Simulation summary

Calculations on Li2VO2(PO4) in Pna21 with r2SCAN (remark: signs depend on the cell's orientation) yield an electrons' part of the Pockels coefficient (r42) of 1.17 pm/V, an electrons' part of the Pockels coefficient (r23) of 1.19 pm/V, an electrons' part of the Pockels coefficient (r13) of -0.86 pm/V, an electrons' part of the Pockels coefficient (r51) of -0.79 pm/V and an electrons' part of the Pockels coefficient (r33) of -0.11 pm/V.
With r2SCAN, we obtain for quartz-type GaAsO₄ (remark: signs depend on the cell's orientation) an electrons' part of the Pockels coefficient (r11) of -0.76 pm/V and an electrons' part of the Pockels coefficient (r41) of 0.00 pm/V.
Calculations on SrMgF₄ in #36 with r2SCAN (remark: signs depend on the cell's orientation) yield an electrons' part of the Pockels coefficient (r42) of -0.01 pm/V, an electrons' part of the Pockels coefficient (r13) of 0.02 pm/V, an electrons' part of the Pockels coefficient (r33) of -0.05 pm/V, an electrons' part of the Pockels coefficient (r51) of 0.02 pm/V and an electrons' part of the Pockels coefficient (r23) of -0.01 pm/V.
With r2SCAN, we obtain for gamma-CaP₂O₆ in #9 (remark: signs depend on the cell's orientation) an electrons' part of the Pockels coefficient (r23) of -0.03 pm/V, an electrons' part of the Pockels coefficient (r53) of 0.06 pm/V, an electrons' part of the Pockels coefficient (r11) of 0.05 pm/V, an electrons' part of the Pockels coefficient (r42) of -0.03 pm/V, an electrons' part of the Pockels coefficient (r21) of -0.04 pm/V and an electrons' part of the Pockels coefficient (r51) of -0.04 pm/V.